According to r2SCAN molecular dynamics, a recoiling O atom in hafnium(IV) oxide (monoclinic (baddeleyite), β = 99° with a < b < c, 4-coordinated by Hf, N = 192, T = 0 K, recoil roughly 3° off a bond, away from that neighbour, 43° from the direction to a bonded neighbour, 129° from the c axis, 0.9 Å miss distance from the O atom 3.7 Å ahead, one trajectory, recoil energy 35.7 eV) has a recoil atom kinetic energy after 27.46 fs of 16.57 eV, a recoil atom kinetic energy after 42.23 fs of 5.62 eV, a recoil atom kinetic energy after 62.63 fs of 3.58 eV, a recoil atom kinetic energy after 93.58 fs of 0.40 eV, a recoil atom kinetic energy after 140.97 fs of 0.28 eV and a recoil atom kinetic energy after 208.14 fs of 0.41 eV.